Q: What does DFT-LDA give for Au5InGe in P4/mmm?
A: The near-Fermi-level density of states (DOS, window half-width ≈ 0.2 eV) is 0.346 states/eV per atom.

Task: estimate the hybrid DFT (HSE06) result for GeSi8C in R3m.
Answer: near-Fermi-level density of states (DOS, window half-width ≈ 0.2 eV) 0.022 states/eV per atom

Task: estimate the hybrid DFT (HSE06) result for Nb4Pd in C2/m.
Answer: near-Fermi-level density of states (DOS, window half-width ≈ 0.2 eV) 0.661 states/eV per atom

Q: What does WC give for SrCd2Ge2 in I4/mmm?
A: The near-Fermi-level density of states (DOS, window half-width ≈ 0.2 eV) is 0.411 states/eV per atom.

Task: estimate the DFT (PBEsol) result for Sr2YScPt4Zn2 in C222.
Answer: near-Fermi-level density of states (DOS, window half-width ≈ 0.2 eV) 0.477 states/eV per atom

Q: What does LDA (VWN) give for TiNb2Mo3 in Cmm2?
A: The near-Fermi-level density of states (DOS, window half-width ≈ 0.2 eV) is 1.022 states/eV per atom.

Task: estimate the r²SCAN+SOC result for MnAu5 in Cmmm.
Answer: near-Fermi-level density of states (DOS, window half-width ≈ 0.2 eV) 0.344 states/eV per atom, maximum atom-resolved spin moment 4.291 μ_B and maximum magnitude of the site-projected orbital moment 0.015 μ_B

Task: estimate the DFT (r2SCAN) result for Pd2Cu in I4/mmm (lattice parameters set to Au2Cu values).
Answer: near-Fermi-level density of states (DOS, window half-width ≈ 0.2 eV) 1.379 states/eV per atom, ⟨v_F⟩ 2.711 10⁵ m/s, directionally averaged bare plasma frequency 5.511 eV, intraband plasma frequency ω_p (E ∥ ab) 5.640 eV, free-carrier plasma energy in the c direction 5.243 eV and ⟨ρλ⟩ (orientational average) 8.399 10⁻¹⁶ Ω m²

Q: What does vdW-DF3-opt2 give for Ba2GeAl in R3m?
A: The near-Fermi-level density of states (DOS, window half-width ≈ 0.2 eV) is 0.880 states/eV per atom and the ⟨v_F⟩ is 2.985 10⁵ m/s.

Task: estimate the DFT-LDA result for LiPd2Sn in Fm-3m (lattice parameters set to ZrPd2Sn values).
Answer: near-Fermi-level density of states (DOS, window half-width ≈ 0.2 eV) 0.445 states/eV per atom and ⟨v_F⟩ 7.988 10⁵ m/s

Task: estimate the DFT (PBEsol) result for In3GaN3Sb in Pm.
Answer: near-Fermi-level density of states (DOS, window half-width ≈ 0.2 eV) 0.186 states/eV per atom, G_VRH 29.40 GPa, Young's modulus E in the Hill approximation 76.81 GPa, Poisson's ratio ν_H in the Hill approximation 0.306, longitudinal sound velocity v_l (polycrystalline) 4.073 km/s and transverse acoustic velocity v_T in polycrystalline form 2.153 km/s

Q: What does DFT (PBEsol) give for YMnAl2 in Cmcm?
A: The near-Fermi-level density of states (DOS, window half-width ≈ 0.2 eV) is 0.707 states/eV per atom, the near-E_F spin polarization is -0.77 %, the G_VRH is 48.46 GPa, the Young's modulus E in the Hill approximation is 121.7 GPa, the maximum atom-resolved spin moment is 2.783 μ_B and the Poisson's ratio ν_H in the Hill approximation is 0.256.

Task: estimate the hybrid DFT (HSE06) result for Ta4NbW in C2/m (+1.6% (010) biaxial strain, out-of-plane dimension fixed).
Answer: near-Fermi-level density of states (DOS, window half-width ≈ 0.2 eV) 0.925 states/eV per atom, strain-induced change in total energy 13.29 meV/atom and half-trace of the in-plane stress tensor (compression negative) 7.333 GPa

Q: What does DFT (PBEsol) give for PdAg3 in I4/mmm?
A: The near-Fermi-level density of states (DOS, window half-width ≈ 0.2 eV) is 0.292 states/eV per atom, the ⟨v_F⟩ is 9.839 10⁵ m/s, the directionally averaged bare plasma frequency is 7.317 eV, the intraband plasma frequency ω_p (E ∥ ab) is 7.151 eV, the free-carrier plasma energy in the c direction is 7.638 eV and the ⟨ρλ⟩ (orientational average) is 9.917 10⁻¹⁶ Ω m².

Q: What does r²SCAN+SOC give for L12 VPd3 (under uniaxial strain of +0.75% in the [111] direction) (remark: not the ground state)?
A: The near-Fermi-level density of states (DOS, window half-width ≈ 0.2 eV) is 1.171 states/eV per atom, the maximum atom-resolved spin moment is 1.640 μ_B and the maximum magnitude of the site-projected orbital moment is 0.024 μ_B.

Q: What does hybrid DFT (HSE06) give for Ag3Ga in P-6m2?
A: The near-Fermi-level density of states (DOS, window half-width ≈ 0.2 eV) is 0.161 states/eV per atom and the ⟨v_F⟩ is 14.39 10⁵ m/s.